compound, case, functional, remark, result
the reaction Ir(MeCp)(chd)* → Ir(cyclo[C(CH2)CHCHCHCH])(chd)* + H* on Ir(211) precovered with 5.5 H per nm², "1.82 nm² cell, chd: 1,3-cyclohexadiene", harmonic transition-state theory on optB88-vdW//rev-vdW-DF2, "the same calculation in rev-vdW-DF2 missed its lab check on clean surfaces' barriers; an adsorbate's ring lies on the surface, and has nearly left its metal; may be too fast, as any rise to the separated fragments isn't counted", base-10 logarithm of the forward reaction rate constant in s⁻¹ at 200 °C 6.9; base-10 logarithm of the forward reaction rate constant in s⁻¹ at 300 °C 8.0; base-10 logarithm of the forward reaction rate constant in s⁻¹ at 400 °C 8.8
reaction Rh(EtCp)(cod)* + O* → Rh(EtCp)* + cyclo[CH(O)CH2CH2CHCHCH2CH2CH]* on Rh(211), "cod: 1,5-cyclooctadiene", harmonic transition-state theory on r²SCAN+rVV10//rev-vdW-DF2, "the same calculation in rev-vdW-DF2 missed its lab check on barriers; an adsorbate's ring lies on the surface, and has nearly left its metal; the barrier may be far too high, as the path may not begin at the reactant's lowest pose; only an estimate, as no saddle converged; the slab's lower magnetic state isn't used", "log10 k_fwd (s⁻¹ per site, unit coverages) at 200 °C -9.5; log10 k_fwd (s⁻¹ per site, unit coverages) at 300 °C -5.7; log10 k_fwd (s⁻¹ per site, unit coverages) at 400 °C -3.1; log₁₀(k_−1/s⁻¹), reverse step, per site with θ = 1 for each reacting adsorbate, T = 300 °C -13.5"
the reaction (CH3)2NNH2* → CH3N(CH2)NH2* + H* on Ru(0001) precovered with 9.8 CO per nm², 1.02 nm² cell, harmonic transition-state theory on RPBE//rev-vdW-DF2, "the layer rearranges into a higher form than its reference, and a lower one may exist; may be too fast, as any rise to the separated fragments isn't counted; the reactant is unbound in this method, so this means little", base-10 logarithm of the forward reaction rate constant in s⁻¹ at 200 °C 5.8; base-10 logarithm of the forward reaction rate constant in s⁻¹ at 300 °C 7.1; base-10 logarithm of the forward reaction rate constant in s⁻¹ at 400 °C 8.0
splitting of Mo(CO)6* into Mo(CO)5* and CO* on the (321) face of molybdenum with preadsorbed oxygen at 10.8 × 10¹⁴ cm⁻², simulation cell of 1.67 nm² in the surface plane, harmonic transition-state theory on RPBE//rev-vdW-DF2, "an adsorbed state may be short-lived; the layer rearranges into a higher form than its reference, and a lower one may exist; may be too fast, as any rise to the separated fragments isn't counted; the reactant is unbound in this method, so this means little", base-10 logarithm of the forward reaction rate constant in s⁻¹ at 200 °C -17.6; base-10 logarithm of the forward reaction rate constant in s⁻¹ at 300 °C -13.1; base-10 logarithm of the forward reaction rate constant in s⁻¹ at 400 °C -9.8